In4Rh5Zr (#123) by r²SCAN (remark: elastically unstable) -> calculated density 10.6 g/cm3